PBEsol predicts that cubic Mn3FeRu12 in Im-3m, No. 229 has a density of 11.59 g/cm³, a mean distance to the nearest neighbour of 2.625 Å, a lattice constant a of 7.434 Å and a mean distance from the Ru site to its 12 nearest neighbours of 2.628 Å.